crystal	functional	energy from the start [eV]
Si(001) slab with an additional 2 B, 1 Si and 3 H (config. 212733)	r²SCAN	-1.08